First-principles data

At the PBEsol ΔSCF on r2SCAN+rVV10 geometries level, a C atom (in C9H21O3Ti; bonded to H, O and 2 C; one of 3 alike) of the adsorbed product of the step O-H* + Ti(OiPr)4 → O-Ti(OiPr)3* + iPrOH on chlorinated α-Al2O3(0001), with 5.1 terminal Cl and 5.1 bridging OH per nm² (areal coverage of 0.73 per square nanometer) (remark: its lab check passed, but had no case like this; the product may have lower forms) shows a core-level C 1s binding energy (from the vacuum level of the adsorbate-free surface, calibrated to one measured line) of 293.00 eV.

At the r2SCAN ΔSCF on r2SCAN+rVV10 geometries level, a C atom (bonded to N and 3 C) of intact adsorbed tBuNH2 on pristine (010) facet of Pnma NiSi (smallest lattice constant b) (areal coverage of 0.89 per square nanometer) (remark: its lab check passed, but had no case like this; the thin slab distorts; the surface is metastable, as it has a lower form; the hole is probably overscreened in this small cell) shows a core-level C 1s binding energy (from the Fermi level, calibrated to one measured line) of 287.03 eV.

According to RPBE ΔSCF on r2SCAN+rVV10 geometries, a C atom (bonded to 3 H and C; one of 3 alike) of intact adsorbed tBuNHNH2 on bare Cu(111) (coverage 1.14 per nm²) (remark: its lab check passed, but had no case like this; the hole is probably overscreened in this small cell) has a core-level C 1s binding energy (from the Fermi level, calibrated to one measured line) of 285.45 eV.

At the RPBE ΔSCF on r2SCAN+rVV10 geometries level, a C atom (bonded to 2 C and O) of intact adsorbed hexafluoroacetylacetone (enol) on fully NH-covered TiN(111), with NH on the N sites that continue the bulk lattice (areal coverage of 1.08 per square nanometer) (remark: its lab check passed, but had no case like this; an idealized termination; a bond of the surface opens) shows a core-level C 1s binding energy (from the Fermi level, calibrated to one measured line) of 286.08 eV.

According to HSE06 ΔSCF on r2SCAN+rVV10 geometries, a surface C atom (bonded to 3 H, and to Si of the adsorbate; 1.0 Å below the adsorbate-free surface's top heavy atom) beside reacted SiH2 (turned into CH5Si (with CH3 from the slab, on Si)) on α-cristobalite SiO2(101) with 2.4 OSiMe3 and 2.4 OH per nm² (coverage 0.61 per nm²) (remark: its lab check passed, but had no case like this; one of several forms of this termination; other products may be lower) has a core-level C 1s binding energy (from the vacuum level of the adsorbate-free surface, calibrated to one measured line) of 288.86 eV.

According to PBEsol ΔSCF on r2SCAN+rVV10 geometries, a C atom (bonded to H and 2 C, and to 2 Mo of the surface; one of 2 alike) of intact adsorbed RuCp2 on adsorbate-free Mo(110) (areal coverage of 0.89 per square nanometer) (remark: its lab check passed, but had no case like this; partly dissociated, with a bond stretched by over 18%) has a core-level C 1s binding energy (from the Fermi level, calibrated to one measured line) of 284.31 eV.

According to HSE06 ΔSCF on r2SCAN+rVV10 geometries, a C atom (in C4H11N2Zr; bonded to 2 H, N and Zr, and to Zr of the surface) of the adsorbed product of the step O-Zr(NMe2)3* → O-Zr(NMe2)(NMeCH2)* + HNMe2 (earlier: Zr(NMe2)4 binds at O-H and loses NMe2 as HNMe2) on (-111)-oriented monoclinic ZrO2 after surface hydroxylation (4.5 × 10¹⁴ OH/cm² in bridging sites) (areal coverage of 0.75 per square nanometer) (remark: its lab check passed, but had no case like this; the product may have lower forms) has a core-level C 1s binding energy (from the vacuum level of the adsorbate-free surface, calibrated to one measured line) of 288.60 eV.

At the HSE06 ΔSCF on r2SCAN+rVV10 geometries level, a C atom (in C6H18N3Sn; bonded to 3 H and N; one of 6 alike) of reacted Sn(NMe2)4 (split into C6H18N3Sn (on Ge) and C2H6N (on Ge)) on Ge(100)-p(2×2) (clean, buckled dimers) (areal coverage of 0.78 per square nanometer) (remark: its lab check passed, but had no case like this; other products may be lower) shows a core-level C 1s binding energy (from the vacuum level of the adsorbate-free surface, calibrated to one measured line) of 290.38 eV.

According to RPBE ΔSCF on r2SCAN+rVV10 geometries, a C atom (bonded to H, C and 2 Co) of intact adsorbed dicobalt hexacarbonyl tert-butylacetylene on bare cubic TaN(100), distorted (coverage 0.65 per nm²) (remark: its lab check passed, but had no case like this; the thin slab distorts; the surface is metastable, as it has a lower form; a lower magnetic state wasn't used; partly dissociated, with a bond stretched by over 18%; the slab is probably too thin, so it may be 0.4 eV off) has a core-level C 1s binding energy (from the Fermi level, calibrated to one measured line) of 283.56 eV.

At the HSE06 ΔSCF on r2SCAN+rVV10 geometries level, a C atom (in C2H5Zn; bonded to 3 H and C, and to Cu of the surface) of reacted ZnEt2 (split into C2H5Zn (on Cu and O) and C2H5O (with O from the slab, with no bond to the surface)) on bare Cu2O(111) (coverage 0.81 per nm²) (remark: its lab check passed, but had no case like this; another termination may be more stable; the surface is metastable, as it has a lower form; includes a rearrangement of the slab; other products may be lower) shows a core-level C 1s binding energy (from the vacuum level of the adsorbate-free surface, calibrated to one measured line) of 290.45 eV.

According to r2SCAN ΔSCF on r2SCAN+rVV10 geometries, a C atom (in C3H7Si; bonded to 2 H and Si, and to 3 Ti of the surface; one of 2 alike) of reacted SiMe3Cl (split into C3H7Si (on Ti), 2 × H (on Ti) and Cl (on Ti)) on adsorbate-free Ti(0001) (areal coverage of 0.84 per square nanometer) (remark: its lab check passed, but had no case like this; other products may be lower) has a core-level C 1s binding energy (from the Fermi level, calibrated to one measured line) of 283.54 eV.

According to RPBE ΔSCF on r2SCAN+rVV10 geometries, a C atom (bonded to H, 2 C and Mo; C-C 1.45 to 1.48 Å, C-Mo 2.27 Å) of intact adsorbed Mo(C6H6)2 on adsorbate-free W(110) (areal coverage of 0.88 per square nanometer) (remark: its lab check passed, but had no case like this; partly dissociated, with a bond stretched by over 18%) has a core-level C 1s binding energy (from the Fermi level, calibrated to one measured line) of 283.72 eV.

According to PBEsol ΔSCF on r2SCAN+rVV10 geometries, a C atom (bonded to O and Co, and to 2 Si and Ti of the surface; one of 4 alike) of intact adsorbed dicobalt hexacarbonyl tert-butylacetylene on bare C54-TiSi2(001) (coverage 0.64 per nm²) (remark: its lab check passed, but had no case like this; the thin slab distorts; the surface is metastable, as it has a lower form; partly dissociated, with a bond stretched by over 18%) has a core-level C 1s binding energy (from the Fermi level, calibrated to one measured line) of 284.76 eV.

At the HSE06 ΔSCF on r2SCAN+rVV10 geometries level, a C atom (in C2H5Ga; bonded to 2 H, C and Ga) of the adsorbed product of the step O-H* + O-GaEt2* → (O)2GaEt* + C2H6 (earlier: GaEt3 binds at O-H and loses Et as C2H6) on hydroxylated rutile SnO2(110) with 4.7 terminal and 4.7 bridging OH per nm² (areal coverage of 0.78 per square nanometer) (remark: its lab check passed, but had no case like this; the product may have lower forms) shows a core-level C 1s binding energy (from the vacuum level of the adsorbate-free surface, calibrated to one measured line) of 289.13 eV.

According to PBEsol ΔSCF on r2SCAN+rVV10 geometries, a C atom (in C3H9Si; bonded to 3 H and Si; one of 3 alike) of reacted SiMe3Cl (split into C3H9FSi (with F from the slab, with no bond to the surface) and Cl (on Zn)) on fluorinated wurtzite ZnO(0001), with 5.6 bridging F per nm² (coverage 0.92 per nm²) (remark: its lab check passed, but had no case like this; the slab has an unscreened polarization field; the slab's own field lowers the top's lines by roughly 0.2 eV against the substrate's; other products may be lower) has a core-level C 1s binding energy (from the vacuum level of the adsorbate-free surface, calibrated to one measured line) of 289.87 eV.

At the r2SCAN ΔSCF on r2SCAN+rVV10 geometries level, a C atom (bonded to 3 H and C, and to Ru of the surface) of intact adsorbed Hf(MeCp)2Me(OMe) on adsorbate-free Ru(0001) (areal coverage of 0.63 per square nanometer) (remark: its lab check passed, but had no case like this; partly dissociated, with a bond stretched by over 18%; at best metastable, as a reacted form is lower) shows a core-level C 1s binding energy (from the Fermi level, calibrated to one measured line) of 284.41 eV.